cubic boron arsenide, carbon in an interstitial position (C_{i}), charge state +1, 1 unpaired electron | PBEsol (remark: from a small supercell, whose images affect the defect strongly) | distance between C and its nearest B neighbour 1.43 Å | C–B stretching force constant for the nearest B atom 33.2 eV/Å² | shortest C–As distance around C (×2) 1.89 Å | spring constant along the C–As axis for each of the 2 nearest As atoms 13.8 eV/Å²